r2SCAN+rVV10 predicts that a surface O atom (bonded to 3 Al, and to Al of the adsorbate; 0.1 Å below the adsorbate-free surface's top heavy atom; one of 3 alike) beside intact adsorbed AlCl3 on bare α-Al2O3 (0001) substrate (adsorbed at a surface density of 0.73 × 10¹⁴ per cm²) has a shortest bond length O-Al of 1.81 Å, a longest bond length O-Al of 2.05 Å and a bond length O-Al (to the adsorbate) of 1.88 Å.